Simulation summary

With RPBE ΔSCF on r2SCAN+rVV10 geometries, we obtain for a surface Al atom (bonded to 6 Ru and 3 Al, and to 2 C and W of the adsorbate; 0.1 Å below the adsorbate-free surface's top heavy atom) beside intact adsorbed W(CO)6 on bare, unpassivated (110) RuAl (coverage = 1.00/nm2) (remark: its lab check passed, but had no case like this; at best metastable, as a reacted form is lower) a core-level Al 2p3/2 binding-energy shift (relative to the substrate's own line) of 0.78 eV. Calculations on an Al atom (bonded to 3 C, and to O of the surface) of intact adsorbed AlEt3 on amorphous Al2O3 bearing 7.2 OH groups per square nanometer (coverage = 0.90/nm2) with PBEsol ΔSCF on r2SCAN+rVV10 geometries (remark: its lab check passed, but had no case like this; one small patch, and a learned potential made the glass; the surface is metastable, as it has a lower form) yield a core-level Al 2p3/2 binding-energy shift (relative to the substrate's own line) of -2.16 eV. Calculations on a surface Al atom (bonded to 3 N, and to C of the adsorbate; 0.1 Å below the adsorbate-free surface's top heavy atom) beside intact adsorbed CO on bare, unpassivated (10-10) AlN (coverage = 1.08/nm2) with PBEsol ΔSCF on r2SCAN+rVV10 geometries (remark: its lab check passed, but had no case like this) yield a core-level Al 2p3/2 binding-energy shift (relative to the substrate's own line) of 0.54 eV. Calculations on an Al atom (bonded to 3 Cl, and to N of the surface) of intact adsorbed AlCl3 on amorphous Si3N4 with 4.3 NH2 and 4.3 NH per nm² (coverage 0.86 per nm²) with PBEsol ΔSCF on r2SCAN+rVV10 geometries (remark: not checked against measurements; one small patch, and a learned potential made the glass; the surface is metastable, as it has a lower form) yield a core-level Al 2p3/2 binding-energy shift (relative to Al bonded to 3 Cl in gaseous AlCl3) of -3.85 eV. With r2SCAN ΔSCF on r2SCAN+rVV10 geometries, we obtain for a surface Al atom (bonded to 6 Ni and 3 Al, and to Cl of the adsorbate; 0.1 Å above the adsorbate-free surface's top heavy atom; one of 4 alike) beside intact adsorbed HfCl4 on bare NiAl(110) (coverage 1.08 per nm²) (remark: its lab check passed, but had no case like this) a core-level Al 2p3/2 binding-energy shift (relative to the substrate's own line) of 0.34 eV, an initial-state part of the Al 2p3/2 shift (relative to the substrate's own line) of 0.51 eV and a final-state (screening) part of the Al 2p3/2 shift (relative to the substrate's own line) of -0.17 eV. Calculations on an Al atom (bonded to 3 C, and to O of the surface) of intact adsorbed AlMe3 on Mo(110), with half a layer of O in threefold hollows (2×1) (coverage 0.89 per nm²) with PBEsol ΔSCF on r2SCAN+rVV10 geometries (remark: not checked against measurements; at best metastable, as a reacted form is lower) yield a core-level Al 2p3/2 binding-energy shift (relative to Al bonded to 3 C in gaseous AlMe3, after adding the adsorbate-free surface's work function) of -1.42 eV. Calculations on an Al atom (bonded to 3 C, and to Si and 2 Ti of the surface) of intact adsorbed AlMe3 on pristine C54 TiSi2(001) (coverage = 0.64/nm2) with r2SCAN ΔSCF on r2SCAN+rVV10 geometries (remark: not checked against measurements; the thin slab distorts; the surface is metastable, as it has a lower form; a bond of the surface opens) yield a core-level Al 2p3/2 binding-energy shift (relative to Al bonded to 3 C in gaseous AlMe3, after adding the adsorbate-free surface's work function) of -2.06 eV, an initial-state part of the Al 2p3/2 shift (relative to Al bonded to 3 C in gaseous AlMe3, after adding the adsorbate-free surface's work function) of 1.07 eV and a final-state (screening) part of the Al 2p3/2 shift (relative to Al bonded to 3 C in gaseous AlMe3, after adding the adsorbate-free surface's work function) of -3.13 eV. Calculations on an Al atom (in CH3AlCl; bonded to C and Cl, and to 2 O of the surface) of reacted AlMe2Cl (split into CH3AlCl (on O) and CH3 (on O)) on bare amorphous InGaZnO4 (coverage 0.86 per nm²) with r2SCAN ΔSCF on r2SCAN+rVV10 geometries (remark: not checked against measurements; one small patch, and a learned potential made the glass; other products may be lower) yield a core-level Al 2p3/2 binding-energy shift (relative to Al bonded to 2 C and Cl in gaseous AlMe2Cl) of -0.69 eV, an initial-state part of the Al 2p3/2 shift (relative to Al bonded to 2 C and Cl in gaseous AlMe2Cl) of 0.53 eV and a final-state (screening) part of the Al 2p3/2 shift (relative to Al bonded to 2 C and Cl in gaseous AlMe2Cl) of -1.22 eV. With r2SCAN ΔSCF on r2SCAN+rVV10 geometries, we obtain for an Al atom (bonded to 3 C, and to O of the surface) of intact adsorbed AlEt3 on hydroxylated (-111) surface of monoclinic HfO2 with 2.3 terminal and 2.3 bridging OH groups per nm² (coverage = 0.76/nm2) (remark: not checked against measurements; a bond of the surface opens) a core-level Al 2p3/2 binding-energy shift (relative to Al bonded to 3 C in gaseous AlEt3) of -1.57 eV, an initial-state part of the Al 2p3/2 shift (relative to Al bonded to 3 C in gaseous AlEt3) of -0.25 eV and a final-state (screening) part of the Al 2p3/2 shift (relative to Al bonded to 3 C in gaseous AlEt3) of -1.32 eV. Calculations on an Al atom (bonded to 3 Cl, and to 3 Cu of the surface) of intact adsorbed AlCl3 on bare Cu(111) (coverage 1.14 per nm²) with RPBE ΔSCF on r2SCAN+rVV10 geometries (remark: not checked against measurements) yield a core-level Al 2p3/2 binding-energy shift (relative to Al bonded to 3 Cl in gaseous AlCl3, after adding the adsorbate-free surface's work function) of -3.93 eV. Calculations on an Al atom (in C2H6Al; bonded to 2 C, and to 4 W of the surface) of the adsorbed product of the step AlMe3 → AlMe2* + Me* on pristine tungsten (110) substrate (coverage = 0.88/nm2) with PBEsol ΔSCF on r2SCAN+rVV10 geometries (remark: not checked against measurements; the product may have lower forms) yield a core-level Al 2p3/2 binding-energy shift (relative to Al bonded to 3 C in gaseous AlMe3, after adding the adsorbate-free surface's work function) of -2.15 eV. With RPBE ΔSCF on r2SCAN+rVV10 geometries, we obtain for an Al atom (bonded to 3 C, and to 3 Ru of the surface) of intact adsorbed AlEt3 on bare Ru(0001) (coverage 0.99 per nm²) (remark: not checked against measurements; partly dissociated, with a bond stretched by over 18%) a core-level Al 2p3/2 binding-energy shift (relative to Al bonded to 3 C in gaseous AlEt3, after adding the adsorbate-free surface's work function) of -1.25 eV.